Simulation summary

Ruddlesden-Popper Ca2HfO4, (001) film at +2% biaxial strain, space group Pbca, the ideal Ruddlesden-Popper cell's axes a ≤ b by DFT (LDA) (remark: the same calculation in PBEsol on the r2SCAN+rVV10 structure missed its lab check) -> optical permittivity along a 4.10, optical permittivity along b 4.10, optical permittivity along c 3.98
zirconium substituted for hafnium at the head-to-tail 90° domain wall on the (011) plane of Hf$_{0.5}$Zr$_{0.5}$O$_2$ (space group Pca2_1), a twin that exchanges b and c, by the operation (a,c,b), cations ordered in planes that alternate along a, charge 0, defect at (0, 0, 0) of the non-polar parent's cell, one defect per 75 Å² of wall by r2SCAN+rVV10 (remark: not checked against measurements) -> binding energy to the wall (positive if they attract) 0.004 eV, size of its energy difference between the two domains 0.000 eV
amorphous HfO2, reaction Hf-O + H2 → Hf-H + H-O of one molecule with one Hf-O bond, at one 2 Å bond picked as typical, with the attacked Hf bonded to 5 O, and the leaving O to 4 Hf at angles of 102°, 108° and 123° to the bond, at the transition state by r2SCAN+rVV10 (remark: a learned potential made the glass; other bonds change too; the attacked bond doesn't fully break; a higher saddle may lie on the way) -> Bader charge of the attacked Hf 2.53 e, Bader charge of the leaving O -1.32 e, Bader charge of the molecule's attacking H -0.57 e, Bader charge of the transferred H 0.62 e
amorphous multicomponent oxide with In, Ga and Zn cations in a mole ratio of 2:1:1, In atom (neighbours O at 2.05, 2.07, 2.19, 2.19 and 2.35 Å; nearest metal In at 3.21 Å; 2.08 Å from the defect) at an O vacancy (charge +2; the missing O was bonded to 1 In and 2 Ga; nearest metals In at 2.1 Å, Ga at 2.6 Å, Ga at 2.7 Å, Zn at 3.2 Å and In at 3.3 Å) by r2SCAN ΔSCF (remark: not checked against measurements; a learned potential made the glass; without the cell's charged background, about 0.2 eV higher per unit of positive charge) -> core-level In 3d binding-energy shift (relative to its element's mean in the defect-free film) 0.71 eV
vacuum-separated ZrO$_2$ (011) slab containing 8 cation planes and constructed from the non-centrosymmetric orthorhombic structure (space group Pca2_1), polar axis c, with 4 H2O taken up on each face per 38 Å² cell by LDA on r2SCAN+rVV10 geometries (remark: not checked against measurements; some molecules are loosely bound and turn easily; sensitive to the arrangement of H) -> vacuum level at the polarization's positive face minus that at its negative face -0.68 eV
the reaction H2* → 2 H* on Si-terminated tetragonal MoSi2(112) precovered with 12.1 Si per nm², 1.24 nm² cell by RPBE//rev-vdW-DF2 (remark: the surface itself rearranges; the layer rearranges into a lower form than its reference) -> activation barrier from the adsorbed reactant 0.80 eV, reverse activation barrier from the separately adsorbed products 1.81 eV, energy of the transition state relative to the gas-phase reactant 0.83 eV
Ga$_2$O$_3$ in the amorphous phase, O atom (bonded to 3 Ga at 1.84 to 1.97 Å), defect-free, quenched sample 2 by LAK on r2SCAN geometries (remark: such values missed their lab check; a learned potential made the glass; the sign means little, as η is near 1) -> quadrupole coupling C_Q of ¹⁷O 3.46 MHz
gaseous SnCl3(NEt2), name: trichloro(diethylamido)tin by r2SCAN-D4//ωB97X-D3(BJ) (remark: not checked against measurements) -> vertical ionization energy 8.52 eV, vertical electron affinity 0.55 eV, adiabatic electron affinity 2.05 eV, anion vertical detachment energy 3.05 eV